Computed values

r2SCAN meta-GGA predicts that Zr5BN4 [I4/m, No. 87] has a magnetic moment of 0.00 μB per atom.
r2SCAN meta-GGA predicts that Ag3Au2Sn [R32, No. 155] has a magnetic moment of 0.00 μB per atom.
r2SCAN meta-GGA predicts that Li4WO5 [I4, No. 79] has a magnetic moment of 0.00 μB per atom.
r2SCAN meta-GGA gives Nd5Ge3C [P6_3/mcm, No. 193] (remark: 4f moments left out) a magnetic moment of 0.00 μB per atom.
r2SCAN meta-GGA gives spinel MgRh2O4 a magnetic moment of 0.00 μB per atom.
r2SCAN meta-GGA gives BaSrZnWO6 [F-43m, No. 216] a magnetic moment of 0.00 μB per atom.
r2SCAN+rVV10 gives CdZn3Se4 [P-43m] a magnetic moment of 0.00 μB per atom.
r2SCAN+U predicts that AlMoO3 [P21/m] has a magnetic moment of 0.00 μB per atom.
r2SCAN meta-GGA predicts that Zr3TaN4 [R-3m, No. 166] has a magnetic moment of 0.00 μB per atom.
HSE06 hybrid DFT predicts that Ba2CaTeO6 [Fm-3m] has a magnetic moment of 0.00 μB per atom.
r2SCAN meta-GGA predicts that Na2Ga2GeS6 [Fdd2, No. 43] has a magnetic moment of 0.00 μB per atom.
r2SCAN+U predicts that CaNiO2 [R-3m, No. 166] has a magnetic moment of 0.00 μB per atom.
r2SCAN+rVV10 gives Y2HfS5 [Pnma, No. 62] a magnetic moment of 0.00 μB per atom.
r2SCAN meta-GGA gives Mo11CoSi24 [P1, No. 1] a magnetic moment of 0.00 μB per atom.
r2SCAN+rVV10 gives Ag2MgGeO4 [Pc] a magnetic moment of 0.00 μB per atom.
HSE06 hybrid DFT predicts that ordered CuBSe0.5S1.5 [C2, No. 5] has a magnetic moment of 0.00 μB per atom.
r2SCAN+rVV10 predicts that CeAuGa3 [I4mm, No. 107] (remark: the magnetic order is undecided) has a magnetic moment of 0.00 μB per atom.
GGA-PBEsol gives W11Cr5 [Pm] a magnetic moment of 0.00 μB per atom.
r2SCAN+rVV10 predicts that GdRuIn5 [P4/mmm, No. 123] has a magnetic moment of 0.00 μB per atom.
r2SCAN+rVV10 predicts that AgZnInTe3 [Cm, No. 8] has a magnetic moment of 0.00 μB per atom.
r2SCAN+U gives CaCrF5 [C2/c] a magnetic moment of 0.00 μB per atom.
r2SCAN meta-GGA predicts that ThAg8Al4 [I4/mmm, No. 139] has a magnetic moment of 0.00 μB per atom.
r2SCAN meta-GGA gives Zr2O [P312, No. 149] a magnetic moment of 0.00 μB per atom.
r2SCAN meta-GGA gives Gd2Zr2N3 [C2/m] a magnetic moment of 0.00 μB per atom.
r2SCAN meta-GGA predicts that YCu2Al5 [Immm] has a magnetic moment of 0.00 μB per atom.
r2SCAN meta-GGA predicts that GdPt2Sn [P6_3/mmc, No. 194] (remark: the magnetic order is undecided) has a magnetic moment of 1.80 μB per atom.
r2SCAN meta-GGA gives Pt6CuGa [Fm-3m] a magnetic moment of 0.00 μB per atom.
r2SCAN meta-GGA gives Co6Ge2B [Amm2, No. 38] a magnetic moment of 0.00 μB per atom.
r2SCAN+rVV10 predicts that Pd2Sb3Se [P-3m1] has a magnetic moment of 0.00 μB per atom.
r2SCAN meta-GGA predicts that Sc5Ge2Sb2 [Cmce, No. 64] (remark: the magnetic order is undecided) has a magnetic moment of 0.07 μB per atom.
r2SCAN meta-GGA gives ReFeSi [Pm, No. 6] (remark: the magnetic order is undecided) a magnetic moment of 0.33 μB per atom.
r2SCAN meta-GGA predicts that K2MnSe2 [Ibam, No. 72] has a magnetic moment of 0.00 μB per atom.